Formula & Symmetry & Theory & Remark & Energy of mixing from InGaP2 and InGaAs2 in the Cmmm structure [meV/atom] \\
\hline
InGaAsP & P1, No. 1 & rVV10 & doubtful: it includes the strain energy of another functional's geometry & 5.807 \\